With HSE06//r2SCAN+rVV10, we obtain for the removal of one surface atom as GaF3(g) on initially bare GaN(10-10), after replacing 1.0 N per nm² by 3 F each (0.99 nm² cell) (remark: not checked against measurements; an upper bound) a minimum removal energy over the sites sampled, any ligands coming from the surface of 5.98 eV.
With optB88-vdW//rev-vdW-DF2, we obtain for the reaction Rh(acac)(cod)* → Rh(CH3C(O)CHC(CH2)O)(cod)* + H* on Rh(211) precovered with 11.2 H per nm² (1.78 nm² cell, acac: acetylacetonate, cod: 1,5-cyclooctadiene) (remark: the same calculation in rev-vdW-DF2 missed its lab check on clean surfaces' barriers; any barrier to entering the layer is left out) an E_a,app (from the gas-phase reactant) of -1.64 eV.
With r2SCAN, we obtain for Co substituting for Ti at the coincidence interface of C54 TiSi2(001) with Ta-terminated WC-type TaN(0001) (substituting on the most open Ti site, one solute atom per 1.38 nm², matched at 7:19 surface cells, rotated by 4.2°, TaN strained by -1.2% and -1.8%, with a the shortest axis and c the longest) (remark: not checked against measurements; an idealized interface, with no sites tried inside the TaN; may depend strongly on the coverage; the host has moments that may be an artifact) a solute segregation energy, referenced to a substitutional site in bulk TiSi2 (negative values favour segregation) of -1.36 eV.
Calculations on In2O3:I (Ia-3, [I] = 9.5×10²⁰ cm⁻³, 2.08% of O sites) (periodically doped with neutral impurities, r2SCAN cell parameters from before doping, excluding SOC) with LAK on r2SCAN geometries (remark: the same calculation in HSE06 missed its lab check) yield a calculated bandgap shift upon doping, measured between the host-like band edges of 0.082 eV.
Calculations on β-Ga2O3 (C2/m) with Se on 1.11% of the O sites (6.3×10²⁰ cm⁻³) (periodic array of neutral dopants, site beside 3 Ga (1 of them tetrahedral), at the undoped r2SCAN lattice, no spin-orbit coupling) with TASK on r2SCAN geometries (remark: not checked against measurements) yield a calculated average energy of the lowest dopant band in the gap above the VB edge of 0.27 eV, a calculated bottom of the lowest impurity band in the gap, above the valence band edge of 0.25 eV, a calculated top of the lowest impurity band in the band gap, measured from the valence band maximum of 0.29 eV, a lowest in-gap IB filling of 100 %, a fraction on Se of the lowest impurity band in the gap of 24 % and a Se-neighbor share of the lowest in-gap impurity band of 9 %.
With r2SCAN+rVV10 with HSE06 band edges, we obtain for Li incorporated on the Hf sublattice (Li_Hf) in 1T-HfS2 (remark: a charge may not be stable; a further charge may be stable) a highest stable charge state of 1 e.
With HSE06 (partly with r2SCAN force constants) + T-matrix and Boltzmann transport, we obtain for Cl on C's site in 4H-SiC (space group P63mc) (4H polytype, hexagonal (h) C site, charge -1, no free-carrier scattering, averaged over directions) (remark: the same calculation in r2SCAN missed its lab check on dopants that give free carriers; the defect's scattering is probably a little low; from a small supercell, whose images affect the defect strongly) a defect concentration at which κ_latt(300 K) is 10% below its defect-free value of 4.5e+18 cm^-3 and a defect concentration at which κ_latt(300 K) is 50% below its defect-free value of 8.7e+19 cm^-3.
Calculations on transition state 1 of the In(OH)F(H2O)-OIn(OH)2(H2O) + HF2⁻ reaction in water (In–O scission, cluster model of In2O3) (3 further explicit waters, etchant at 1 mol/L, a path on which the metal first binds the new group; at this point: In-F forms) with B3LYP-D4/C-PCM yield an In–O distance to the leaving group of 2.152 angstrom, an imaginary frequency (absolute value) of 107 cm⁻¹, an In-F distance (forming bond) of 2.826 angstrom and an angle θ between the incipient bond and the bond to the leaving group (LG) of 96 degrees.
Calculations on O at a vacancy of Au near Au on Al's site in AuAl (space group P21/m, No. 11) (replacing one 2e Al atom whose nearest neighbor is Au at 2.61 Å, cell with β = 92°) with r2SCAN (remark: not checked against measurements; may depend on the cell's size) yield a formation energy relative to that of interstitial O next to a vacancy of Al, vacancy on the 2e Al site whose nearest neighbor is Au at 2.61 Å of -1.44 eV.
Calculations on the product complex of the gas-phase abstraction Pt(MeCp)(CH3)3 + F → Pt(MeCp)(CH2)(CH3)2 + HF (doublet) with ωB97X-D3(BJ) yield an entropy with respect to the infinitely separated reactants (298 K, 1 bar) of -118.6 J/(mol K), a net charge of the first reactant fragment from Hirshfeld population analysis of 0.25 e and a sum of atomic spin populations over the first reactant of 0.95.
With r2SCAN, we obtain for an O atom (bonded to 4 In at 2.18 to 2.28 Å) (the lower in coupling of 2 such) in non-crystalline In2O3 (quenched, defect-free, sample ID 5) (remark: such values missed their lab check; a learned potential made the glass; the sign means little, as η is near 1) a ¹⁷O QCC (C_Q) of -2.28 MHz and an electric field gradient asymmetry parameter of 0.90.
With PBEsol ΔSCF on r2SCAN+rVV10 geometries, we obtain for a surface Si atom (bonded to H and 2 O, and to O of the adsorbate; 0.4 Å above the adsorbate-free surface's top heavy atom) beside adsorbed atomic O on α-cristobalite SiO2(101) with 4.9 Si-H per nm² (coverage 0.61 per nm²) (remark: its lab check passed, but had no case like this; at best metastable, as a reacted form is lower; a bond of the surface opens) a binding energy E_b of the silicon 2p3/2 level with respect to the vacuum level of the surface without adsorbates (calibrated to one measured line) of 107.86 eV and a ΔBE(Si 2p3/2) vs. the substrate peak of -0.28 eV.
Calculations on an O atom (bonded to 3 Ga; 2.83 Å from the defect) at an O vacancy holding one H (charge +1; as H on metal; the missing O was bonded to 3 Ga; nearest metals Ga at 1.8 Å, Ga at 1.8 Å, Ga at 3.3 Å, Ga at 3.4 Å and Ga at 3.4 Å) in amorphous 1:3:2 indium-gallium-zinc oxide with r2SCAN (remark: not checked against measurements; a learned potential made the glass; without the cell's charged background, about 0.2 eV higher per unit of positive charge; with the core hole its sign may differ) yield an initial-state O 1s binding energy relative to the average for oxygen in the defect-free film of 0.42 eV and an initial-state chemical shift of the O 1s XPS binding energy from the same atom's defect-free value of -0.16 eV.
Calculations on a Mg–N defect pair (Mg_Zr–N_O) in monoclinic ZrO2 (charge 0, spin 1/2, on the O site with 3 Zr at a mean 2.09 Å, about C1 symmetry, nucleus: O with 1 N at 1.37 Å, 1 Mg at 2.16 Å and 1 Zr at 2.22 Å, 1.37 Å from the atom with the most spin) with HSE06 yield a ¹⁷O isotropic hyperfine coupling constant of -18.8 MHz, a ¹⁷O anisotropic hfi parameter (A∥ − a)/2 of -33.6 MHz, a ¹⁷O quadrupole coupling constant of -12.2 MHz, an asymmetry parameter η of 0.80, a Voronoi spin population of the atom of 0.184 electrons and a site-projected net spin of s character (PAW sphere) of 0.003 electrons.
With PBEsol on HSE06 geometries, we obtain for an As–H defect pair (As_Ga–H_i) in zinc blende GaAs (space group F-43m, No. 216) (defect charge 0, electron spin 1/2, point symmetry close to C_3v) (remark: this charge is never the stable one) a total net spin on arsenic atoms of 0.81 electrons, a total net spin on gallium atoms of 0.17 electrons and a total net spin on hydrogen atoms of 0.01 electrons.
Calculations on non-crystalline Ta36Si54C10 (quenched from the melt) with PBEsol (remark: some light atoms bonded to each other; a learned potential made the glass) yield a d_min(C–C) of 1.46 angstrom, a min. C-to-Ta NN distance of 2.06 angstrom, a min. C-to-Si NN distance of 1.84 angstrom, a d_min(Ta–Ta) of 2.78 angstrom, a min. Ta-to-Si NN distance of 2.47 angstrom and a d_min(Si–Si) of 2.24 angstrom.